Simulation summary

formula & space group & system & theory & result & experimental value \\
\hline
InAlO$_{3}$ & R3m & (11$\bar{2}$0) facet, 11.4 Å film & r2SCAN meta-GGA & EA 4.45 eV & - \\
In$_{2}$Ga$_{6}$P$_{6}$SbAs & P1 & - & DFT (PBEsol) & hole eff. mass (directional harmonic avg.) 0.131 m_e; mixing energy relative to InGa$_{3}$P$_{3}$As and InGa$_{3}$P$_{3}$Sb in the P1 structure 2.651 meV per atom & - \\
Zr2S3Te & P3m1 & neutral S vacancy (site 1 of 3), 24-atom cell & DFT-LDA & DOS within ~0.4 eV of E$_{F}$ 0.393 states/eV per atom & - \\
orthorhombic LiInSe$_{2}$ & - & (010) facet, 12.6 Å film & SCAN & calculated lowest direct band-gap energy E$_{dir}$ 2.244 eV & bulk LiInSe2 (orthorhombic, Pna21): band gap 2.86 eV (direct) \\
BiSbSeTe2 & C2/m & sheet, 2 layers & r²SCAN+rVV10 & calculated band gap 0.62 eV & - \\
LaAsTe & Pnma & Se at the As position, 25% Se & vdW-DF-cx & calculated energy of the lowest unoccupied state relative to the highest occupied state 0.000 eV & - \\
IrCoNiSi6 & I4mm & (100) surface, 7.7 Å film & revPBE & DOS within ~0.2 eV of E$_{F}$ 0.331 states/eV per atom & - \\
Al2NP & R3m & (11-20) surface, 3.4 Å film & PW91 & surface energy σ 0.51 J/m^2 & - \\